formula	space group	method	remark	formation enthalpy [eV per atom]
TaTiW<sub>2</sub>	#47	vdW-DF	-	-0.02
bismuth diselenide	#205	PBE	doubtful: it includes the strain energy of another functional's geometry	-0.13
RuCoNi<sub>2</sub>Al<sub>4</sub>	#166	SevenNet-0 (machine-learned potential)	-	-0.68
TiTa2Si6	C222	LDA	-	-0.63
tetragonal tin monophosphide	-	PET-MAD-S 1.6 (machine-learned potential)	-	-0.02
TaWMo	P3m1	r2SCAN+rVV10	-	-0.10
CsLiS	#194	PET-OMAD-S+D3(BJ) (machine-learned potential)	-	-1.31
La4N2O3	Pnnm	PBE	-	-2.38
Sn<sub>3</sub>Ge	#156	vdW-DF	-	0.05
Sn<sub>2</sub>GeAl<sub>5</sub>	#156	PBEsol	-	0.17
ScIn<sub>2</sub>BN<sub>4</sub>	#12	MACE-MPA-0 (machine-learned potential)	-	0.09
YScAl<sub>2</sub>N<sub>4</sub>	#10	r2SCAN	doubtful: it includes the strain energy of another functional's geometry	-1.59